## GaAl4P5 in I-4
PET-OMat-S (machine-learned potential) results
incompressibility: 80 GPa

## Pb2Sn4Se3Te3 in P2/m
DFT (PBEsol) results
incompressibility: 50 GPa

## PaSb2 (protactinium diantimonide) in P4/nmm
MACE-MPA-0 (machine-learned potential) results
incompressibility: 81 GPa

## InCu3O2 in R-3m
DFT (PBE) results
incompressibility: 47 GPa

## TaNb5N6 in Pmm2
MACE-MPA-0 (machine-learned potential) results
incompressibility: 407 GPa

## MgCdTe2 in I-42d
DFT (LDA) results
incompressibility: 43 GPa

## ScSbSe2Te in R3m
DFT (LDA) results
incompressibility: 44 GPa

## VRuO4 in P21/c
SevenNet-0 (machine-learned potential) results
incompressibility: 256 GPa

## Al4B4N4AsP3 in P-6m2
PBE+D3(BJ) results
incompressibility: 83 GPa

## SnGe2O6 in C2
DFT (PBEsol) results
incompressibility: 28 GPa

## Sc4Pd3PtSb4 in P-43m
MACE-MPA-0 (machine-learned potential) results
incompressibility: 100 GPa

## Zr2SO3 in Pmn21
SevenNet-l3i5 (machine-learned potential) results
incompressibility: 160 GPa

## Zn2SnSiN4 in Pc
DFT (PBEsol) results
incompressibility: 174 GPa

## Cd2TeS in P-4m2
Stillinger-Weber (force field) results
incompressibility: 49 GPa

## MgZnIn4S8 in F-43m
SevenNet-0 (machine-learned potential) results
incompressibility: 62 GPa

## Hg4TeSe3 in P-43m
DFT (PBE) results
incompressibility: 40 GPa